DFT results

Formula; Space group; Case; Method; E_strain [meV atom⁻¹]; Shearing stress (τ) [GPa]
Ba₄PBiO; I4mm, #107; [100], [001] shear strain component = +1.5%; DFT-PBEsol; 0.351; 0.222